[GAM] ZnBr3 (space group C2): calculated minimum direct band gap = 2.247 eV
[hybrid DFT (HSE06)] CdIn2GeSbAs3 (space group Cm), uniaxial strain ∥ [010]: -0.75%: calculated minimum direct band gap = 0.309 eV
[WC] CsNbS2 (space group P-6m2) (remark: doubtful: the gap is so narrow that the bands may be crossed or inverted): calculated minimum direct band gap = 0.706 eV
[ωB97X] Li2O (lithia) (space group P42/mnm): calculated minimum direct band gap = 10.03 eV
[hybrid DFT (HSE06)] FrNa2AsS4 (space group I-42m), +2.25% (100) biaxial strain, out-of-plane dimension fixed: calculated minimum direct band gap = 3.356 eV
[DD-r2SCANH] PN (phosphorus mononitride) (space group C2/m): calculated minimum direct band gap = 3.323 eV
[BEEF-vdW] CdGaAsS (space group R3m): calculated minimum direct band gap = 0.267 eV
[DFT (r2SCAN)] AuCN (aurous cyanide) (space group P6mm): calculated minimum direct band gap = 2.230 eV